At the GGA-PBE level, Li2Zn [R3m, #160] shows a N(E) within ~0.2 eV of EF of 0.388 states/eV per atom and a mean carrier speed at the Fermi energy of 8.660 10⁵ m/s.
At the GGA-PBE level, the (101) surface of MoCo [P4/mmm] (17.0 Å film) shows a N(E) within ~0.2 eV of EF of 0.866 states/eV per atom.
According to r²SCAN+rVV10, a (0001)-oriented surface of dhcp Pd (thickness t = 11.3 Å) has a N(E) within ~0.2 eV of EF of 2.056 states/eV per atom.
According to GGA-PBE, a (11-20)-oriented surface of CNbTa [P3m1, #156] (thickness t = 6.2 Å) has a N(E) within ~0.2 eV of EF of 0.907 states/eV per atom.
According to r²SCAN, a (001)-oriented surface of AgTi2 [I4/mmm, #139] (thickness t = 5.9 Å) has a N(E) within ~0.2 eV of EF of 1.996 states/eV per atom.
According to r²SCAN, a (010)-oriented surface of Al4TaTi [Amm2, #38] (thickness t = 7.8 Å) has a N(E) within ~0.2 eV of EF of 0.459 states/eV per atom.
According to GGA-PBEsol, the (001) surface of ZrNi4As2 [P42/mnm] (5.6 Å film) has a N(E) within ~0.2 eV of EF of 0.876 states/eV per atom.
According to RPBE, a (100)-oriented surface of rutile O2V [P4_2/mnm, #136] (thickness t = 9.1 Å) has a N(E) within ~0.2 eV of EF of 0.376 states/eV per atom, a spin polarisation near the Fermi level of 99.58 % and a maximum atom-resolved spin moment of 1.359 μ_B.